{"compound": "Mn₂TaSi", "space_group": "Fm-3m", "method": "DFT-r2SCAN", "formation energy [eV/atom]": -0.27}
{"compound": "Ca₂Pt₃O₈", "space_group": "R-3m", "method": "DFT-r2SCAN", "bulk modulus [GPa]": 133}
{"compound": "Sr₃Au₆Sn₂Si", "space_group": "P-3m1", "method": "DFT-r2SCAN", "permittivity at 633 nm (ε1)": -2.1, "permittivity at 633 nm (ε2)": 15}
{"compound": "Ta14NbAl", "space_group": "Cmmm", "method": "DFT-r2SCAN", "states at the Fermi level [per eV per atom]": 1.10}
{"compound": "Sr₂Pt₃InGe₄", "space_group": "P-4m2", "method": "DFT-r2SCAN", "permittivity at 633 nm (ε1)": -2.0, "permittivity at 633 nm (ε2)": 12}
{"compound": "ZrCuAgIn", "space_group": "F-43m", "method": "DFT-r2SCAN", "formation energy [eV/atom]": -0.18}
{"compound": "FrAs4O6At", "space_group": "P6/mmm", "method": "DFT-HSE06", "computed least direct gap [eV]": 3.74, "computed band gap with spin-orbit coupling [eV]": 2.91, "computed least direct gap with spin-orbit coupling [eV]": 3.41}
{"compound": "CaRuZn3", "space_group": "Cmcm", "method": "DFT-r2SCAN", "electrons per atom (filled shells, Ru 4d)": 7.8, "band centre from the Fermi level (filled shells, Ru 4d) [eV]": -2.42, "electrons per atom (filled shells, Zn 3d)": 10, "band centre from the Fermi level (filled shells, Zn 3d) [eV]": -7.53}
{"compound": "KBi2", "space_group": "Fd-3m", "method": "r²SCAN+rVV10", "shear modulus [GPa]": 9.2, "Young's modulus [GPa]": 25.4, "Poisson ratio": 0.38, "density [g/cm³]": 7.17, "hydrostatic bulk modulus [GPa]": 34.5, "universal anisotropy index": 0.03}
{"compound": "Li4Mn3O7", "space_group": "P-1", "method": "r²SCAN+U", "mean Bader charge (Li) [e]": 0.90, "mean Bader charge (Mn) [e]": 1.84, "mean Bader charge (O) [e]": -1.31}
{"compound": "CaRhGaGe₂", "space_group": "I-4m2", "method": "DFT-r2SCAN", "highest NQR line (Ga) [MHz]": 1.82, "field gradient Vzz (Ge) [×10²¹ V/m²]": 5.71, "field gradient's asymmetry (Ge)": 0.98, "quadrupole coupling size (Ge) [MHz]": 27.1, "highest NQR line (Ge) [MHz]": 4.13}
{"compound": "CaC₂", "space_group": "Immm", "method": "DFT-r2SCAN", "hole mass (along b) [m_e]": 0.55, "hole mass (along a) [m_e]": 2.1, "hole mass (along c) [m_e]": 3.5}
{"compound": "TaNi₂Pt", "space_group": "I-4m2", "method": "DFT-r2SCAN", "unscreened plasma energy of free electrons [eV]": 4.29, "least unscreened plasma energy over polarisations [eV]": 4.23, "lowest plasmon [eV]": 15.63, "interband onset [eV]": 0.47, "sunlight absorbed by an opaque piece [%]": 46, "daylight through a 10 nm film [%]": 13}
{"compound": "Pb₃Ti₂O₇", "space_group": "I4/mmm", "method": "DFT-r2SCAN", "distance to the next valence band [eV]": 0.18}
{"compound": "C₁₈H₁₇NO₃S", "space_group": "P-1", "method": "r²SCAN+rVV10", "nearest neighbours (H–N) [Å]": 1.03, "nearest neighbours (C–H) [Å]": 1.08, "nearest neighbours (C–O) [Å]": 1.24, "nearest neighbours (C–C) [Å]": 1.36, "nearest neighbours (C–N) [Å]": 1.38, "nearest neighbours (C–S) [Å]": 1.75}
{"compound": "Ba₄YSn₃O₁₂", "space_group": "Im-3m", "system": "119Sn Mössbauer resonance", "method": "DFT-r2SCAN", "isomer shift against CaSnO3 or SnO2 (Sn) [mm/s]": 0.12, "quadrupole splitting (Sn) [mm/s]": 1.15, "field gradient Vzz (Sn) [×10²¹ V/m²]": -13.9, "field gradient's asymmetry (Sn)": 0.00}
{"compound": "Bi₂CdRhO₆", "space_group": "R3", "method": "DFT-r2SCAN", "mean Bader basin volume (Bi) [Å³]": 18.1, "mean Bader basin volume (Cd) [Å³]": 14.2, "mean Bader basin volume (Rh) [Å³]": 11.5, "mean Bader basin volume (O) [Å³]": 12.5}
{"compound": "ScZr2Ru5B2", "space_group": "P4/mbm", "method": "DFT-r2SCAN", "electrons per atom (filled shells, B 2p)": 2.4, "band centre from the Fermi level (filled shells, B 2p) [eV]": -3.91}
{"compound": "YMgAg", "space_group": "Pnma", "method": "DFT-r2SCAN", "states at the Fermi level [per eV per atom]": 0.61}
{"compound": "Ca3CoC4", "space_group": "C2/m", "method": "DFT-r2SCAN", "states at the Fermi level [per eV per atom]": 0.17}
{"compound": "Cu₃Si", "space_group": "Pmm2", "method": "DFT-r2SCAN", "mean Bader basin volume (Cu) [Å³]": 11.2, "mean Bader basin volume (Si) [Å³]": 13.1}
{"compound": "ordered K₀.₅Na₀.₅Br", "space_group": "R-3m", "method": "r²SCAN+rVV10", "volume [Å³/atom]": 30.1}
{"compound": "C₁₆H₂₄CdN₈O₈", "space_group": "P-1", "method": "r²SCAN+rVV10", "electron mass (at 9° from a) [m_e]": 2.9, "electron mass (at 9° from the normal to the ac plane) [m_e]": 6.6, "electron mass (at 6° from c) [m_e]": 16}
{"compound": "Ce₂CoRu", "space_group": "Pmmn", "method": "DFT-r2SCAN", "interband ε2 (0.5 eV)": 21, "interband ε2 (0.75 eV)": 19, "interband ε2 (1 eV)": 23, "interband ε2 (1.25 eV)": 28, "interband ε2 (1.5 eV)": 33, "interband ε2 (2 eV)": 22}